1. BaSrHf2O6 in Fm-3m: DFT-r2SCAN lattice constant a 8.271 Å, density 7.958 g/cm³, mean distance to the nearest neighbour 2.239 Å, shortest distance from Ba to its first shell of neighbours 2.924 Å, longest distance from Ba to its first shell of neighbours 2.924 Å
2. ordered Mg0.4Zn0.6O in Cm, #8, under biaxial strain of +2.4% in the (001) plane, other dimensions fixed: DFT-r2SCAN (remark: doubtful) hole mass (harmonic mean over directions) 0.874 m_e
3. In3Ga2AlAs6 in Cm: MACE-MPA-0 (machine-learned potential) elastic Debye temperature 246.3 K
4. ordered MoS0.5Se1.5, two-dimensional (2D) nanosheet, both in-plane lattice constants changed by +0.8%: HSE06@PBE (remark: doubtful) electron affinity 3.92 eV